Computed values

orthorhombic AsHTi2 (130) (space group Cmcm), slab: large by RPBE -> adsorption energy of Cl by RPBE -1.76 eV, adsorption energy of OH by RPBE -1.30 eV, adsorption energy of Cl less that of OH by RPBE -0.46 eV
cubic Cd4Pt (space group Im-3m) by r2SCAN -> volume 24.1 Å³/atom
tetragonal AsO4Y (space group P4/nbm) by HSE06 -> least vertical distance from the electrons' band to the next, near its edge, in HSE06, up to 5 eV 1.34 eV
orthorhombic B2Ba2CaN4 (201) (space group Cmmm) by r²SCAN+rVV10 (remark: perhaps lowered by a distortion) -> surface energy 1.07 J/m2
orthorhombic BeMgO12P4 (space group C2221) by r2SCAN -> formation energy -2.51 eV/atom
tetragonal IrNb5Tc4 (space group P4/mmm) by r2SCAN -> bulk modulus 254 GPa
cubic Al3Co4Zn (310) (space group Im-3m), treated as non-magnetic by r2SCAN -> surface energy 2.87 J/m2
Nb2FeNiSi2 (space group Pmc21) by r2SCAN -> volume 13.5 Å³/atom